Computed values

Formula  Case  Functional  Remark  Excess specific resistance relative to the clean boundary [fΩ m²]  ASR (area-specific resistance) [fΩ m²]  Average probability of electron reflection [%]  Landauer conductance divided by cross-sectional area [×10¹⁵ S/m²]
tantalum at a Σ13 (510)[001] symmetrical tilt grain boundary in body-centered cubic molybdenum  substitutional solute on the Mo site, 3.95 atoms nm⁻²  LAK + Landauer transport  the same calculation in r2SCAN missed its lab check on pure metals' clean boundaries; may not be converged  0.037  0.662  44.2  0.6670
hcp Ru (10-12)[1-210] symmetrical tilt grain boundary containing Ti  substitutional solute on the Ru site, 2.92 atoms nm⁻²  PBEsol + Landauer transport  the same calculation in r2SCAN missed its lab check on pure metals' clean boundaries; may not be converged  0.025  0.569  49.6  0.8720
N solute at the Σ9 (221)[1-10] STGB in fcc Cu  interstitial solute, areal density 5.21 nm⁻²  r²SCAN + Landauer transport  this method missed its lab check on pure metals' clean boundaries  0.542  0.791  47.4  0.5996